polar Pca2₁ ZrO2 containing Lu on 6.25% of cation sites together with compensating O-site vacancies on 1.56% of O sites ((001) film at -2% biaxial strain, one quasi-random Zr30Lu2O63 cell, single domain, axis 1 the long one and 3 along the polarization as counted from fluorite) was studied in r²SCAN+rVV10 (remark: functionals disagree widely), where its clamped-ion piezoelectric constant e33 equals 0.66 C/m² and its internal-strain part of the piezoelectric constant e33 equals -1.48 C/m².
polar Pca2₁ Hf0.5Zr0.5O2 containing Gd on 6.25% of cation sites together with compensating O-site vacancies on 1.56% of O sites ((001) film at -1% biaxial strain, one quasi-random Hf15Zr15Gd2O63 cell, single domain, axis 1 the long one and 3 along the polarization as counted from fluorite) was studied in r²SCAN+rVV10, where its clamped-ion piezoelectric constant e33 equals 0.62 C/m², its internal-strain part of the piezoelectric constant e33 equals -1.89 C/m² and its clamped-ion elastic constant C33 equals 437 GPa.
GaN in the wurtzite structure ((0001) film at +2% biaxial strain, single domain) was studied in r²SCAN+rVV10, where its clamped-ion piezoelectric constant e33 equals -0.80 C/m², its internal-strain part of the piezoelectric constant e33 equals 1.81 C/m² and its clamped-ion elastic constant C33 equals 434 GPa.
Within r²SCAN+rVV10, polar orthorhombic (Pca21) Hf0.5Zr0.5O2 with Y on 12.5% of the cation sites, Ge on 6.25% of the cation sites and compensating vacancies on 3.12% of the O sites (stress-free, one quasi-random Hf13Zr13Y4Ge2O62 cell, single domain, axis 1 the long one and 3 along the polarization as counted from fluorite) (remark: functionals disagree widely) is found to have a clamped-ion piezoelectric constant e33 of 0.50 C/m² and an internal-strain part of the piezoelectric constant e33 of -1.61 C/m².
polar Pca2₁ ZrO2 containing Sb on 12.5% of cation sites together with compensating O-site vacancies on 3.12% of O sites (stress-free, one quasi-random Zr28Sb4O62 cell, single domain, axis 1 the long one and 3 along the polarization as counted from fluorite) was studied in r²SCAN+rVV10 (remark: functionals disagree widely), where its clamped-ion piezoelectric constant e33 equals 0.63 C/m² and its internal-strain part of the piezoelectric constant e33 equals -3.02 C/m².
wurtzite-type AlN with calcium substituted on 8.33% and zirconium on 8.33% of the cation sites ((0001) film at -1% biaxial strain, one quasi-random Al40Ca4Zr4N48 cell, single domain) was studied in r²SCAN+rVV10, where its clamped-ion piezoelectric constant e33 equals -0.53 C/m², its internal-strain part of the piezoelectric constant e33 equals 2.04 C/m² and its clamped-ion elastic constant C33 equals 432 GPa.
Mg/W co-substituted Pca2₁ Hf0.5Zr0.5O2 (Mg on 3.12% of cation sites, W on 3.12% of cation sites) (stress-free, one quasi-random Hf15Zr15MgWO64 cell, single domain, axis 1 the long one and 3 along the polarization as counted from fluorite) was studied in r²SCAN+rVV10, where its clamped-ion piezoelectric constant e33 equals 0.63 C/m², its internal-strain part of the piezoelectric constant e33 equals -2.23 C/m² and its clamped-ion elastic constant C33 equals 440 GPa.
Within r²SCAN+rVV10, w-Al0.67Sc0.33N with 6.25% Si and 2.08% compensating vacancies on the cation sublattice (stress-free, one quasi-random Al28Sc16Si3N48 cell, single domain) is found to have a clamped-ion piezoelectric constant e33 of -0.53 C/m², an internal-strain part of the piezoelectric constant e33 of 2.93 C/m² and a clamped-ion elastic constant C33 of 375 GPa.
yttrium-doped wurtzite GaN (8.33% of cation sites) ((0001) film at -1% biaxial strain, one quasi-random Ga44Y4N48 cell, single domain) was studied in r²SCAN+rVV10, where its clamped-ion piezoelectric constant e33 equals -0.91 C/m², its internal-strain part of the piezoelectric constant e33 equals 1.87 C/m² and its clamped-ion elastic constant C33 equals 438 GPa.
lutetium-doped wurtzite AlN (33.3% of cation sites) ((0001) film at -2% biaxial strain, one quasi-random Al32Lu16N48 cell, single domain) was studied in r²SCAN+rVV10, where its clamped-ion piezoelectric constant e33 equals -0.61 C/m², its internal-strain part of the piezoelectric constant e33 equals 2.20 C/m² and its clamped-ion elastic constant C33 equals 393 GPa.
Within r²SCAN+rVV10, Hf0.5Zr0.5O2, polar orthorhombic Pca21 structure, O sublattice 3.12% vacant with no charge compensation ((111) film at -2% biaxial strain, one quasi-random Hf16Zr16O62 cell, single domain, axis 1 the long one and 3 along the polarization as counted from fluorite) is found to have a clamped-ion piezoelectric constant e33 of 0.64 C/m², an internal-strain part of the piezoelectric constant e33 of -3.03 C/m² and a clamped-ion elastic constant C33 of 439 GPa.
polar Pca2₁ Hf0.5Zr0.5O2 containing Al on 6.25% of cation sites together with compensating O-site vacancies on 1.56% of O sites ((001) film at 0% biaxial strain, one quasi-random Hf15Zr15Al2O63 cell, single domain, axis 1 the long one and 3 along the polarization as counted from fluorite) was studied in r²SCAN+rVV10, where its clamped-ion piezoelectric constant e33 equals 0.56 C/m², its internal-strain part of the piezoelectric constant e33 equals -1.93 C/m² and its clamped-ion elastic constant C33 equals 448 GPa.
orthorhombic Pca2_1 ZrO2 with La and Gd on 6.25% and 6.25% of the cation sites and compensating V_O on 3.12% of the O sites (stress-free, one quasi-random Zr28La2Gd2O62 cell, single domain, axis 1 the long one and 3 along the polarization as counted from fluorite) was studied in r²SCAN+rVV10 (remark: the polar phase is strongly distorted; functionals disagree widely), where its clamped-ion piezoelectric constant e33 equals 0.46 C/m² and its internal-strain part of the piezoelectric constant e33 equals -0.33 C/m².
ytterbium-doped wurtzite GaN (25% of cation sites) (stress-free, one quasi-random Ga36Yb12N48 cell, single domain) was studied in r²SCAN+rVV10, where its clamped-ion piezoelectric constant e33 equals -0.81 C/m², its internal-strain part of the piezoelectric constant e33 equals 2.41 C/m² and its clamped-ion elastic constant C33 equals 374 GPa.
Within r²SCAN+rVV10, wurtzite-type GaN with calcium substituted on 12.5% and silicon on 12.5% of the cation sites (stress-free, one quasi-random Ga36Ca6Si6N48 cell, single domain) is found to have a clamped-ion piezoelectric constant e33 of -0.76 C/m², an internal-strain part of the piezoelectric constant e33 of 1.63 C/m² and a clamped-ion elastic constant C33 of 427 GPa.
Sc/P co-substituted Pca2₁ HfO2 (Sc on 9.38% of cation sites, P on 9.38% of cation sites) (stress-free, one quasi-random Hf26Sc3P3O64 cell, single domain, axis 1 the long one and 3 along the polarization as counted from fluorite) was studied in r²SCAN+rVV10 (remark: functionals disagree widely), where its clamped-ion piezoelectric constant e33 equals 0.47 C/m² and its internal-strain part of the piezoelectric constant e33 equals -1.42 C/m².
Within r²SCAN+rVV10, polar Pca2₁ HfO2 containing Y on 6.25% of cation sites together with compensating O-site vacancies on 1.56% of O sites ((111) film at -1% biaxial strain, one quasi-random Hf30Y2O63 cell, single domain, axis 1 the long one and 3 along the polarization as counted from fluorite) is found to have a clamped-ion piezoelectric constant e33 of 0.58 C/m², an internal-strain part of the piezoelectric constant e33 of -2.00 C/m² and a clamped-ion elastic constant C33 of 454 GPa.
Within r²SCAN+rVV10, gallium-doped wurtzite Al0.75Sc0.25N (33.3% of cation sites) (stress-free, one quasi-random Al20Ga16Sc12N48 cell, single domain) is found to have a clamped-ion piezoelectric constant e33 of -0.68 C/m², an internal-strain part of the piezoelectric constant e33 of 2.53 C/m² and a clamped-ion elastic constant C33 of 390 GPa.
boron-doped wurtzite Al0.67Sc0.33N (16.7% of cation sites) ((0001) film at -1% biaxial strain, one quasi-random Al24Sc16B8N48 cell, single domain) was studied in r²SCAN+rVV10, where its clamped-ion piezoelectric constant e33 equals -0.49 C/m², its internal-strain part of the piezoelectric constant e33 equals 2.63 C/m² and its clamped-ion elastic constant C33 equals 399 GPa.
Within r²SCAN+rVV10, w-GaN with 18.8% Ge and 6.25% compensating vacancies on the cation sublattice (stress-free, one quasi-random Ga36Ge9N48 cell, single domain) is found to have a clamped-ion piezoelectric constant e33 of -0.80 C/m², an internal-strain part of the piezoelectric constant e33 of 1.59 C/m² and a clamped-ion elastic constant C33 of 461 GPa.
ytterbium-doped wurtzite GaN (16.7% of cation sites) (stress-free, one quasi-random Ga40Yb8N48 cell, single domain) was studied in r²SCAN+rVV10, where its clamped-ion piezoelectric constant e33 equals -0.85 C/m², its internal-strain part of the piezoelectric constant e33 equals 2.16 C/m² and its clamped-ion elastic constant C33 equals 398 GPa.
wurtzite-type GaN with zinc substituted on 8.33% and silicon on 8.33% of the cation sites ((0001) film at -2% biaxial strain, one quasi-random Ga40Zn4Si4N48 cell, single domain) was studied in r²SCAN+rVV10, where its clamped-ion piezoelectric constant e33 equals -0.92 C/m², its internal-strain part of the piezoelectric constant e33 equals 1.44 C/m² and its clamped-ion elastic constant C33 equals 511 GPa.
Within r²SCAN+rVV10, wurtzite-type AlN with calcium substituted on 12.5% and titanium on 12.5% of the cation sites (stress-free, one quasi-random Al36Ca6Ti6N48 cell, single domain) is found to have a clamped-ion piezoelectric constant e33 of -0.53 C/m², an internal-strain part of the piezoelectric constant e33 of 2.21 C/m² and a clamped-ion elastic constant C33 of 399 GPa.
yttrium-doped wurtzite AlN (8.33% of cation sites) (stress-free, one quasi-random Al44Y4N48 cell, single domain) was studied in r²SCAN+rVV10, where its clamped-ion piezoelectric constant e33 equals -0.46 C/m², its internal-strain part of the piezoelectric constant e33 equals 2.17 C/m² and its clamped-ion elastic constant C33 equals 437 GPa.